At the ωB97M-V//r2SCAN+rVV10 level, AlCl3 on a suspended single layer of MoS2 (molecular adsorbate, areal density 0.72 nm⁻²) (remark: not checked against measurements; counts from the monomer, though the vapour can be largely dimers) shows an energy of adsorption, negative when adsorption is favorable of -0.80 eV.
According to r2SCAN+rVV10, ZnEt2 adsorbed on GaN(0001), with OH on three in four of the top Ga atoms and H2O on the rest (coverage 0.95 per nm², intact) (remark: not checked against measurements; the slab has an unscreened polarization field; the surface is metastable, as it has a lower form) has an energy of adsorption, negative when adsorption is favorable of -0.66 eV.